formula  symmetry  system  theory  remark  substitutional energy [eV]
Sc<sub>2</sub>Co<sub>3</sub>Si  No. 194  Ge<sub>Si</sub> defect, 1/6 substitution  HSE06 hybrid DFT  -  0.64
Ba2InTaO6  Fm-3m  Sc substituting for Ba, 1 in 8  DFT (PBEsol)  -  2.51
RuCo<sub>2</sub>Ni<sub>2</sub>Al<sub>5</sub>  No. 8  Rh<sub>Co</sub> defect (14-fold site), 1/6 substitution  PET-OMat-S (machine-learned potential)  -  -0.92
TiNi<sub>2</sub>Si<sub>3</sub>  No. 139  Cu<sub>Ni</sub> defect (5-fold site), 1/16 substitution  HSE06 hybrid DFT  -  1.77
Ga<sub>3</sub>AlN<sub>3</sub>P  No. 160  O<sub>N</sub> defect, 1/12 substitution  r²SCAN+D4  doubtful  -2.29
Ru<sub>2</sub>PtGa<sub>4</sub>  No. 139  Ir<sub>Pt</sub> defect, 1/4 substitution  r2SCAN meta-GGA  -  -0.02
Cd<sub>2</sub>Hg<sub>3</sub>Zn<sub>2</sub>Te<sub>7</sub>  No. 1  Ga<sub>Hg</sub> defect (site 3 of 3), 1/6 substitution  r2SCAN meta-GGA  doubtful  0.31
CZTS (Cu<sub>2</sub>ZnSnS<sub>4</sub>)  No. 31  Ta<sub>Sn</sub> defect, 1/4 substitution  HSE06 hybrid DFT  doubtful: it includes the strain energy of another functional's geometry  -0.54